First-principles data

With HSE06 with spin-orbit coupling, we obtain for Sn$_{4}$TeS$_{3}$ in R3 a minimum direct gap minus fundamental gap from HSE06 with spin-orbit coupling of 0.14 eV and an E$_{g}$(HSE06) − E$_{g}$(HSE06+SOC) of 0.23 eV.
Calculations on Sr$_{6}$NaO$_{6}$F in R$\bar{3}$ with DFT (PBEsol) yield an atomic volume of 16.6 Å3/atom.
Calculations on the W$_{5}$Si$_{6}$ (112) surface in I4/mmm with DFT (r2SCAN) yield a WF of 4.70 eV.
With r²SCANh, we obtain for SmLaO$_{2}$I$_{2}$ in P4mm (remark: 4f levels left out) a calculated smallest direct gap of 4.75 eV.
With DFT (r2SCAN), we obtain for In$_{2}$Se in P6$_{3}$/mmc an incompressibility of 30 GPa.
With DFT (r2SCAN), we obtain for AuMnSe$_{2}$ in P6$_{3}$/mmc (remark: the magnetic order is undecided) a maximum local magnetic moment of 3.96 μ_B, a μ_0M_s of 0.50 T, a magnitude of the spin polarization at the Fermi level of 100 % and an energetic preference for ferromagnetism over the lowest-lying alternative ordering of 1 meV per magnetic atom.
With r²SCAN+rVV10, we obtain for the CdPbBr$_{4}$ (11$\bar{1}$) surface in P2/c a surface energy γ of 0.23 J m⁻².
With r²SCANh, we obtain for Cd$_{4}$Te$_{3}$S in Pmm2 a heat of formation of -0.65 eV atom⁻¹.
Calculations on TiTa5Re10N24 in C2/m with DFT (r2SCAN) yield a mass density of 11.90 g cm⁻³, an energy relative to competing phases of 28 meV atom⁻¹, an atomisation energy per atom of 6.42 eV atom⁻¹ and a total DOS at the Fermi energy of 0.24 per eV per atom.
With DFT (r2SCAN), we obtain for ZnSr$_{2}$O$_{3}$ in Immm an atomic volume of 14.9 Å3/atom.
Calculations on BiLiSe$_{2}$ in P$\bar{3}$m1 with G₀W₀@r²SCAN (with r²SCAN's spin-orbit coupling added) yield a calculated min. direct gap (G0W0, incl. SOC) of 1.09 eV and a calculated ΔE$_{g}$ (direct minus fundamental, SOC-corrected G0W0) of 0.03 eV.
With r²SCAN+rVV10, we obtain for (H2S)(As4S4) in P-1 (no spin) an atomic volume of 22.4 Å3/atom.
Calculations on Fe$_{3}$Ac in P2$_{1}$/m with DFT (r2SCAN) yield a maximum local magnetic moment of 2.99 μ_B, a μ_0M_s of 0.00 T, a magnitude of the spin polarization at the Fermi level of 0.00 % and an energetic preference for ferromagnetism over the lowest-lying alternative ordering of -17.3 meV per magnetic atom.
Calculations on PtGe$_{11}$O$_{24}$ in C2/c with r²SCANh yield a bandgap calculated with spin–orbit coupling (SOC) of 3.35 eV, a mass density of 6.94 g cm⁻³ and an energy relative to competing phases of 41 meV atom⁻¹.
Calculations on H at an interstitial site in wurtz-stannite ZnCu$_{2}$SiS$_{4}$ with the study of a defect in DD-RSH-CAM (with r²SCAN's lattice and size correction) yield a DD-RSH-CAM donor transition level below the conduction band minimum of 1.73 eV, a defect acceptor ionization energy E$_{A}$ − E$_{V}$ from DD-RSH-CAM of 1.68 eV, a deepest defect level from the nearest band edge (DD-RSH-CAM) of 1.68 eV and a DD-RSH-CAM formation energy of H_i⁺ at the VBM referenced to H$_{2}$ gas of 0.59 eV.
Calculations on Zr$_{6}$Sc$_{2}$Mg$_{2}$C$_{3}$N$_{7}$ in Cmmm with DFT (r2SCAN) yield an energy relative to competing phases of 33 meV atom⁻¹ and an atomisation energy per atom of 6.67 eV atom⁻¹.